DFT results

formula  case  functional  remark  transition level above valence band of 4H-SiC (0/-2) [eV]  transition level above valence band of 4H-SiC (-1/-2) [eV]
V_C near the SiO₂/4H-SiC(11̄00) interface  0.2 Å deep in the 4H-SiC at interface 1, bonded to 1 O atoms and 3 Si atoms  TASK  one site in one model; one charge is only metastable; the defect moves or rebonds away from this site; its rebonding leaves an atom further out short of a bond; not converged with the cell's size; the same calculation in HSE06 missed its lab check  3.53  3.39